Calculated properties

Task: estimate the r2SCAN result for monoclinic SnIn4Ag5 in Cm, #8 ((010)-plane biaxial strain: -1%) (remark: doubtful).
Answer: elastic strain energy 0.854 meV per atom

Q: What does optB86b-vdW give for tetragonal SnMgSeTe in P4/mmm, #123 (under uniaxial strain of +0.75% in the [110] direction)?
A: The theoretical band gap is 0.00 eV.

Q: What does rev-vdW-DF2 give for Al2Ge4O11 in P-1 (+1% uniaxial strain along [010])?
A: The m_h* (harmonic average over directions) is 3.258 m0, the elastic strain energy is 0.372 meV per atom and the applied uniaxial stress (σ > 0 for tension) is 0.979 GPa.

Q: What does PBEsol give for Mn2CoNi in Pmmm (-1.5% biaxial strain in the (001) plane)?
A: The total magnetic moment per atom is 0.00 μB/atom.

Task: estimate the PBE result for GeSc2Te4 in Cccm (remark: doubtful).
Answer: electron band mass 0.40 m0

Task: estimate the LDA result for rhombohedral Ag2FCl in R-3m, #166.
Answer: theoretical band gap 0.00 eV

Task: estimate the LDA result for orthorhombic Nb2TaSrO6 in Amm2, #38 (under uniaxial strain of -0.8% in the [001] direction).
Answer: maximum distance from Nb to its first-shell neighbors 2.168 Å and avg. transverse strain ε_T 0.173 %

Q: What does PBE+D3(BJ) give for Pt4S3Se3Te2 in Pm?
A: The heat of formation is -0.30 eV per atom.

Q: What does PET-OMat-S (machine-learned potential) give for hexagonal Cr3ZrB2 in P6/mmm, #191?
A: The K_0 is 232 GPa.

Q: What does PET-OMAD-S (machine-learned potential) give for trigonal Ga3P2As in P3m1, #156 (in the unit cell of In3P2As)?
A: The isotropic shear modulus μ (Hill approximation) is 32.07 GPa, the Young's modulus (Voigt–Reuss–Hill average) is 65.37 GPa, the elastic stiffness constant C11 is 67.19 GPa, the elastic stiffness constant C12 is 1.92 GPa, the elastic stiffness constant C13 is -1.08 GPa and the elastic stiffness constant C33 is 70.09 GPa.

Task: estimate the PET-OMAD-S+D3(BJ) (machine-learned potential) result for In2Ga2SSe3 in R3m.
Answer: isotropic shear modulus μ (Hill approximation) 13.97 GPa, Young's modulus (Voigt–Reuss–Hill average) 37.38 GPa, elastic stiffness constant C11 80.37 GPa, elastic stiffness constant C12 33.23 GPa, elastic stiffness constant C13 17.05 GPa and elastic stiffness constant C33 59.44 GPa

Q: What does PBE give for trigonal Fe8Mo3Ti in P3m1, #156 (under uniaxial strain of -1.5% in the [0001] direction)?
A: The DOS near E_F (about ±0.4 eV) is 1.366 states/eV per atom.

Task: estimate the PBE+D3(BJ) result for hexagonal AlBNAs in P-6m2, #187.
Answer: ρ_calc 3.527 g/cm^3, mean NN distance 1.881 Å, unit-cell parameter a 3.257 Å, cell length c 6.493 Å and average distance from the As site to its 3 nearest neighbors 1.881 Å

Task: estimate the PBEsol+D3(BJ) result for rhombohedral Bi3Sb in R3m, #160 ((0001)-plane biaxial strain: +0.5%).
Answer: elastic strain energy 0.454 meV per atom and average in-plane stress (σ_xx + σ_yy)/2 (tensile > 0) 0.429 GPa

Task: estimate the LDA result for trigonal Ga3B3N5Sb in P3m1, #156.
Answer: DOS near E_F (about ±0.4 eV) 0.092 states/eV per atom

Task: estimate the PBEsol result for orthorhombic ordered Ga0.2Al0.8Sb in Imm2, #44 (under uniaxial strain of +2% in the [010] direction) (remark: doubtful).
Answer: electron band mass 0.16 m0

Task: estimate the LDA result for In5Bi3 in I4/mcm (-1% uniaxial strain along [110]).
Answer: unit-cell parameter a 8.205 Å, cell length c 12.80 Å, ρ_calc 9.255 g/cm^3, mean NN distance 3.155 Å, shortest Bi–neighbor distance in the first coordination shell 3.101 Å and maximum distance from Bi to its first-shell neighbors 3.541 Å
In the lab, unstrained In5Bi3 (tetragonal, I4/mcm) shows a = 8.544, c = 12.68 Å.

Task: estimate the LDA result for Re2Se3Te in P3m1.
Answer: DOS near E_F (about ±0.2 eV) 0.852 states/eV per atom and maximum spin magnetic moment on a single atom 0.000 μ_B

Q: What does PET-OMat-S+D3(BJ) (machine-learned potential) give for monoclinic TiZr2HfO8 in Cm, #8 (under uniaxial strain of +0.75% in the [100] direction)?
A: The elastic strain energy is 0.225 meV per atom and the applied uniaxial stress (σ > 0 for tension) is 0.743 GPa.

Q: What does r2SCAN give for hexagonal zirconium monocarbide (ZrC) in P6_3/mmc, #194?
A: The DOS near E_F (about ±0.2 eV) is 0.080 states/eV per atom.

Task: estimate the r2SCAN result for orthorhombic Al4GaInAs6 in C222, #21 ((001)-plane biaxial strain: +1.2%).
Answer: theoretical minimum vertical band gap 1.580 eV

Q: What does PET-OMAD-S (machine-learned potential) give for monoclinic Ti5ZrN6 in C2/m, #12 ([010] axis strained by +2.4%, remaining dimensions unchanged)?
A: The elastic strain energy is 7.266 meV per atom and the applied uniaxial stress (σ > 0 for tension) is 9.718 GPa.

Q: What does PBEsol give for La3TiAl2O9 in P4/mmm (remark: doubtful: it includes the strain energy of another functional's geometry)?
A: The heat of formation is -3.46 eV per atom.

Task: estimate the PBE result for orthorhombic In7P6As in Imm2, #44 (remark: doubtful: the gap is so narrow that the bands may be inverted).
Answer: m_h* (harmonic average over directions) 0.064 m0